Calculated properties

We ran SevenNet-0+D3(BJ) (machine-learned potential) on Al2InO6Sc (space group No. 14) and found that its formation energy is -2.72 eV/atom. When Ca2In (space group No. 62) ((001) biaxial strain, ε_∥ = +2%, ε_⊥ = 0) is calculated with PBEsol, the mean distance to the nearest neighbour is 3.254 Å, the shortest distance from Ca to its first shell of neighbours is 3.200 Å and the longest distance from Ca to its first shell of neighbours is 4.006 Å. When zinc-blende InN ((001) biaxial strain, ε_∥ = -2.4%, ε_⊥ = 0) is calculated with PBEsol, the energy relative to the unstrained cell is 18.30 meV/atom and the mean in-plane stress, positive in tension is -7.848 GPa. When a 2D form of HfPtS2Te2 (uniaxial Δa/a_0 = +1.5% at fixed transverse dimensions, with a the shortest lattice vector) is calculated with PBEsol (remark: doubtful), the density of states within about 0.2 eV of the Fermi level is 0.297 states/eV per atom. When CaO3Zr (space group No. 62) is calculated with HSEsol, the theoretical band gap is 3.79 eV. When GeNi3Pt3Si5 (space group No. 6) (sheared by +1.2% between the [010] and [001] axes) is calculated with SevenNet-0 (machine-learned potential), the energy relative to the unstrained cell is -0.238 meV/atom and the shear stress is -0.381 GPa. We ran PBE+D3(BJ) on PtS2 (space group No. 164) and found that its density is 8.336 g/cm³, its mean distance to the nearest neighbour is 2.396 Å, its lattice constant a is 3.584 Å, its lattice constant c is 4.641 Å and its mean distance from the S site to its 3 nearest neighbours is 2.396 Å. In experiments on it, the density is 7.66 g/cm³ (hexagonal, powder) and a = 3.537 Å (CdI2 type). We ran r2SCAN on TaNbP2 (space group Imm2) (+1.5% uniaxial strain along [010]) and found that its longest distance from P to its first shell of neighbours is 2.548 Å and its mean transverse strain is -0.474 %. When CdHf2 (space group No. 139) is calculated with PBE (remark: doubtful: it includes the strain energy of another functional's geometry), the formation energy is -0.07 eV/atom. When LiNiO2 (space group P4/mmm) (+1.5% biaxial strain in the (110) plane) is calculated with PBEsol, the volume is 7.8 Å³/atom. When HfN3NbZr (space group No. 44) is calculated with PBEsol, the density of states within about 0.2 eV of the Fermi level is 0.317 states/eV per atom. When CsF7FeHf (space group No. 63) is calculated with PBE+U, the net magnetic moment is 0.40 μB/atom.